Q: What does PBEsol give for intermetallic La2CoIn [Cmcm, no. 63]?
A: The heat of formation is -0.29 eV atom⁻¹.

Task: estimate the r2SCAN+rVV10+SOC result for Ga5As3Sb2 [I-4m2] (remark: doubtful: it includes the strain energy of another functional's geometry).
Answer: heat of formation -0.31 eV atom⁻¹

Q: What does PET-OMAD-S (machine-learned potential) give for intermetallic Y2ScAu2 [P4/mbm, no. 127]?
A: The heat of formation is -0.71 eV atom⁻¹.

Q: What does r2SCAN+rVV10 give for strontium arsenide [Immm, no. 71]?
A: The heat of formation is -1.23 eV atom⁻¹.
Experiment gives Sr3As2 (phase not stated) a formation enthalpy of -147.3 kcal/mol (298 K).

Q: What does HSE06 give for Bi2OSF2 [Pmc21, no. 26] (remark: doubtful: it includes the strain energy of another functional's geometry)?
A: The heat of formation is -1.47 eV atom⁻¹.

Task: estimate the PET-OMAD-S (machine-learned potential) result for Al3BP3As [Pmm2].
Answer: heat of formation -0.31 eV atom⁻¹

Task: estimate the mBEEF result for intermetallic YNiIn2 [Cmcm, no. 63] (remark: doubtful: it includes the strain energy of another functional's geometry).
Answer: heat of formation -0.58 eV atom⁻¹

Task: estimate the PBEsol result for Hf2Ni3 [Cmce].
Answer: heat of formation -0.43 eV atom⁻¹

Q: What does HSE06 give for Sr4Ag4TeS3Br4 [I4mm]?
A: The heat of formation is -1.31 eV atom⁻¹.

Q: What does HSE06 give for WMo2CrN4 [P-6m2] (remark: doubtful: it includes the strain energy of another functional's geometry)?
A: The heat of formation is -0.20 eV atom⁻¹.

Q: What does LDA give for AgBSe2 [P-1, no. 2] (remark: doubtful: it includes the strain energy of another functional's geometry)?
A: The heat of formation is 0.07 eV atom⁻¹.

Q: What does r2SCAN+D3(BJ) give for the magnesium tin zinc oxide MgSn4ZnO6 [Cm, no. 8]?
A: The heat of formation is -1.53 eV atom⁻¹.

Task: estimate the r2SCAN result for Al3AsSb2 [P63mc, no. 186].
Answer: heat of formation -0.34 eV atom⁻¹

Q: What does LDA give for Mg2Cd2ZnTe5 [I-4m2] (remark: doubtful: it includes the strain energy of another functional's geometry)?
A: The heat of formation is -0.48 eV atom⁻¹.

Q: What does r2SCAN give for rhombohedral lead zirconate [R3c, no. 161]?
A: The heat of formation is -2.77 eV atom⁻¹.

Task: estimate the PBEsol result for the lanthanum yttrium bismuth antimonide La2Y2BiSb [Imma, no. 74].
Answer: heat of formation -0.82 eV atom⁻¹